[MS0] BaSrCl₄ in P4/mmm, tetragonal: volume = 31.0 Å^3/atom
[optB86b-vdW] Ta2Nb2CN in P3m1, -1% biaxial strain in the (0001) plane: volume = 13.5 Å^3/atom
[HISS+SOC] BaPdZn₂ in R3̄m, rhombohedral: volume = 24.7 Å^3/atom
[r²SCAN] Hg₃Zn₅S₇Se in P3m1, trigonal: volume = 22.2 Å^3/atom
[r²SCAN] InGa3Sb4 in Amm2: volume = 30.4 Å^3/atom
[r²SCAN] NaAcPb₂SeS₃ in Immm, orthorhombic: volume = 27.7 Å^3/atom
[OFR2] Hf₃Bi₂ in R3̄m, rhombohedral: volume = 24.4 Å^3/atom
[BEEF-vdW] Ti₂PdAg in Fm3̄m, cubic: volume = 17.2 Å^3/atom